Compound	Space group	Functional	Bulk modulus [GPa]
cubic Mn5NiS8	F-43m	r2SCAN	74
monoclinic SrPTe3	P21/c	r²SCAN+rVV10	30
tetragonal Pt6FeV	P4/mmm	r2SCAN	253
monoclinic Nb3SrO7N	Cm	r2SCAN	121
tetragonal Ni2MnMo	I4/mmm	r2SCAN	192
hexagonal GaRhHf	P-62m	r2SCAN	162
kosnarite (KZr2P3O12)	-	r2SCAN	123
orthorhombic IrRh3Nb4	Pmmm	r2SCAN	245
triclinic RhCo2Se4	P-1	r2SCAN	89
orthorhombic Ru5FeZr6	Immm	r2SCAN	182
CsLi(NH2)2	P6222	r2SCAN	20
monoclinic MoNbS4	Pm	r²SCAN+rVV10	55
orthorhombic Mo6TaHf	Amm2	r2SCAN	238
tetragonal PtBa4As	I4/mcm	r2SCAN	25
monoclinic Ca2Rb2Si3O9	Pc	r2SCAN	64
monoclinic Ta2Eu4Na2K2O13	C2/c	r2SCAN	90